Within r2SCAN, a (10-10) slab of MgRh2 [P63/mmc] (slab thickness = 4.4 Å) is found to have a density of electronic states g(E) within roughly 0.2 eV on either side of the Fermi level of 0.893 states/eV per atom.
A vanadium-for-manganese substitution in Y2ZnMnO6 [C2/m] (substitution level 1/4) was studied in PBEsol, where its total spin magnetic moment of the cell equals 10 μ_B and its maximum local spin moment equals 2.536 μ_B.
Within r2SCAN, a (110) slab of LiNi2Si [Fm-3m] (slab thickness = 9.7 Å) is found to have a density of electronic states g(E) within roughly 0.2 eV on either side of the Fermi level of 0.532 states/eV per atom.
Sr2FeRuO6 [Fm-3m] was studied in WC, where its magnetization M equals 0.62 Bohr magnetons per atom.
Within HSE06+D3, a two-dimensional (2D) nanosheet of PtS2Cl2 [C2/m] (4-layer slab) is found to have a mean NN distance of 2.213 angstrom, a thickness d from the bottommost to the topmost atom of 25.07 angstrom and an avg. interlayer spacing of 6.889 angstrom.
A neutral selenium vacancy defect (site 2 of 6) in ScSb3Se6 [P1] (30-atom cell, chemical potentials of the pure elements) was studied in PET-OMat-S+D3(BJ) (machine-learned potential), where its defect formation energy equals 1.81 eV.
Within PBEsol, a neutral carbon vacancy defect in Si3CGe2 [Imm2] (30-atom cell, chemical potentials of the pure elements) is found to have a defect formation energy of 0.49 eV.
Within SG4, Ta substituting for Pd in PdSe2 [Pa-3] (1 in 8) (remark: doubtful) is found to have a substitution energy E_sub of -0.33 eV.
Within HSE06, the (110) surface of V5Cr4Zn [P4/mmm] (8.2 Å film) (remark: doubtful: it includes the strain energy of another functional's geometry) is found to have a γ_surf of 2.94 J/m2.
Within r2SCAN, a (100) slab of HfGa2 [Cmmm] (slab thickness = 7.9 Å) is found to have a γ_surf of 1.67 J/m2.
Within PBEsol, a neutral Cu vacancy (site 1 of 2) in NiCu2Al [I-4m2] (32-atom cell) is found to have a density of electronic states g(E) within roughly 0.4 eV on either side of the Fermi level of 0.411 states/eV per atom.
Within PBEsol, Ag substituting for Au in Au2ZnGa2 [P63/mmc] (1 in 12) is found to have a density of electronic states g(E) within roughly 0.4 eV on either side of the Fermi level of 0.356 states/eV per atom.
A neutral magnesium-on-rhodium antisite defect in MgRhIn2 [Cmcm] (simulation box of 24 atoms) was studied in r2SCAN, where its mean radial displacement of the defect's first coordination shell (positive outward) equals 0.170 angstrom and its displacement d_max of the most displaced host atom equals 0.365 angstrom.
Within PBEsol, a film with its surfaces parallel to the (100) planes of Mg4CuZn (about 13 Å thick, with indium in place of the outermost magnesium) is found to have a mean NN distance of 2.678 angstrom, a thickness d from the bottommost to the topmost atom of 11.81 angstrom and a nearest-neighbor distance between a substituted site and the rest of the film of 2.708 angstrom.
Ga2Al5P7 [Imm2] was studied in DD-RSH-CAM, where its calculated largest spacing between adjacent energy levels near the Fermi level equals 2.325 eV and its calculated HOMO-LUMO gap equals 2.325 eV.
Within PET-OMAD-S (machine-learned potential), Ag8Al [I4/mmm] is found to have a bulk elastic modulus of 114 GPa.
A (0001) slab of Y4Ir2Pd [R-3m] (slab thickness = 15.6 Å) was studied in r2SCAN, where its electron work function equals 2.52 eV.
A neutral scandium-on-niobium antisite defect in ScNbSi [I4/mmm] (simulation box of 30 atoms) was studied in HSE06, where its density of electronic states g(E) within roughly 0.4 eV on either side of the Fermi level equals 0.691 states/eV per atom.
Within HISS, Hf substituting for Ti in TiPtCu4 [F-43m] (1 in 4) is found to have a density of electronic states g(E) within roughly 0.4 eV on either side of the Fermi level of 0.300 states/eV per atom.
ordered Ta0.25Nb1.75C [P-1] (far configuration) was studied in PBEsol (remark: doubtful: the cells may differ in a second way, such as a distortion that only some of them made, so their differences needn't come from the stated change), where its pair binding energy (negative = bound) equals 0.000 eV.
Within HSE06, the (001) surface of Ni4Al [Imma] (11.9 Å film) is found to have a density of electronic states g(E) within roughly 0.2 eV on either side of the Fermi level of 0.278 states/eV per atom, a spin polarisation of the electronic states near the Fermi level of 21.57 % and a maximum local spin moment of 0.794 μ_B.
A neutral gold vacancy defect in Mg4Rh2AuCu [R-3m] (32-atom cell, chemical potentials of the pure elements) was studied in optB86b-vdW (remark: doubtful: it includes the strain energy of another functional's geometry), where its defect formation energy equals 1.50 eV.
A hafnium-for-lead substitution (6-fold site) in minium (Pb3O4) (substitution level 1/12) was studied in PBEsol (remark: doubtful: two programs disagree under PBEsol), where its substitution energy E_sub equals -7.33 eV.
Within MGGAC, Ga3Al3N5P [Cm] is found to have a calculated largest spacing between adjacent energy levels near the Fermi level of 0.771 eV and a calculated HOMO-LUMO gap of 0.771 eV.
The (10-10) surface of Sc3IrGa2Al3 [P-62m] (5.7 Å film) was studied in PBEsol, where its density of electronic states g(E) within roughly 0.2 eV on either side of the Fermi level equals 1.133 states/eV per atom.
Y3MnAlPS6 [P1] (closely spaced dopants) was studied in optB88-vdW (remark: not the ground state; doubtful: it includes the strain energy of another functional's geometry), where its pair binding energy (negative = bound) equals 0.652 eV.
Within PBEsol, an antimony-for-tantalum substitution in Ta2O5 [Pmmn] (25% Sb-doped) is found to have a calculated largest spacing between adjacent energy levels near the Fermi level of 1.330 eV and a calculated HOMO-LUMO gap of 1.330 eV. Measurements on undoped Ta2O5 (phase not stated) find a band gap of 4.0 eV (approximate).
Within rev-vdW-DF2, a (110) slab of RhCu4Zn5 [P4/mmm] (slab thickness = 6.3 Å) (remark: doubtful: the cells may differ in a second way, such as a distortion that only some of them made, so their differences needn't come from the stated change) is found to have an electron work function of 4.92 eV.
A neutral tellurium vacancy defect (site 4 of 5) in MgCd5STe5 [P3m1] (simulation box of 36 atoms) was studied in r2SCAN, where its mean radial displacement of the defect's first coordination shell (positive outward) equals -0.606 angstrom and its displacement d_max of the most displaced host atom equals 1.026 angstrom.
Within HSEsol, Zr4BTe4 [C2/m] is found to have a calculated VBM–CBM gap of 0.00 eV.
Within r2SCAN+rVV10, a magnesium-for-tantalum substitution in Ba2LaTaO6 [R-3] (substitution level 1/4) (remark: doubtful: it includes the strain energy of another functional's geometry) is found to have a substitution energy E_sub of 9.67 eV.
A silicon-for-selenium substitution (3-fold site) in Bi2Se3O10 [C2/c] (substitution level 1/6) was studied in DD-r2SCANH, where its calculated largest spacing between adjacent energy levels near the Fermi level equals 6.179 eV and its calculated HOMO-LUMO gap equals 6.179 eV.